First-principles data

With r2SCAN+rVV10 with HSE06 band edges, we obtain for hexagonal Zn (0001) on top of zircon-type ThSiO₄ (100) (remark: this method failed a lab check: a barrier's change between two metals on one substrate) an n-type SBH of 2.31 eV and a p-type SBH of 4.50 eV.
Calculations on tetragonal Cu₂CdGeSe₄ (001) on top of cubic Ge (110), fit 2 with r2SCAN+rVV10 with HSE06 band edges yield a valence band lineup (Cu₂CdGeSe₄ measured from Ge) of -0.985 eV and a conduction band lineup (Cu₂CdGeSe₄ measured from Ge) of -0.828 eV.
With r2SCAN+rVV10 with HSE06 band edges, we obtain for I4/mmm TiH2(101) on Cmce Bi2TeO6(110) (remark: this method failed a lab check: a barrier's change between two metals on one substrate) an n-type SBH of -0.0214 eV and a p-type SBH of 2.99 eV.
Calculations on cubic CeO₂ (110) on top of cubic GaP (110) with r2SCAN+rVV10 with HSE06 band edges yield a valence band lineup (CeO₂ measured from GaP) of -2.58 eV and a conduction band lineup (CeO₂ measured from GaP) of -1.32 eV.
Calculations on GaAs/In0.1875Al0.8125P on GaAs0.8P0.2(001) with HSE06 + SOC yield a conduction band lineup (In₀.₁₈₇₅Al₀.₈₁₂₅P measured from GaAs) of -0.189 eV, a valence band lineup (GaAs measured from In₀.₁₈₇₅Al₀.₈₁₂₅P) of 0.958 eV, a calculated Eg(GaAs) of 1.35 eV and a calculated Eg(In₀.₁₈₇₅Al₀.₈₁₂₅P) of 2.12 eV.
Calculations on Ti₄GaC₃ MAX phase with r²SCAN yield a cell volume per atom of 11.9 A^3/atom.
With r2SCAN+rVV10, we obtain for I4/mcm BaTe2(112) on F-43m VFeSb(110) a separation work of 1.93 J m-2, a minimum distance across the interface d_min of 2.51 Å and an interface dipole Δ of -0.521 eV.
Calculations on rhombohedral perovskite PrAlO₃ (11-20) on top of orthorhombic Sr₂SnS₄ (100) with r2SCAN+rVV10 with HSE06 band edges (remark: 4f levels left out) yield a valence band lineup (PrAlO₃ measured from Sr₂SnS₄) of -1.29 eV and a conduction band lineup (PrAlO₃ measured from Sr₂SnS₄) of 0.566 eV.
With r2SCAN+rVV10 with HSE06 band edges, we obtain for P4/nmm ThOTe(001) on Fd-3m Ge(100) a valence band lineup (ThOTe measured from Ge) of -0.385 eV and a conduction band lineup (ThOTe measured from Ge) of -0.514 eV.
Calculations on Fm-3m LiBr(100) on Fd-3m Si(100), fit 2 with r2SCAN+rVV10 yield a minimum distance across the interface d_min of 2.49 Å and an interface dipole Δ of -1.04 eV.
With HSE06 with spin-orbit coupling where it matters, at 300 K, we obtain for GeSi₇ [#215] a m*_DOS,e (HSE06) of 0.36 m₀.
Calculations on the MgCu2-type YPt₂ (110)/body-centered cubic W (110) interface with r2SCAN+rVV10 yield a separation work of 4.24 J m-2, a minimum distance across the interface d_min of 2.48 Å and a work function difference (YPt₂ minus W) of -0.626 eV.